DFT results

r²SCAN run on LaAuSn2 (space group P21/m) finished: bulk modulus B0 = 61 GPa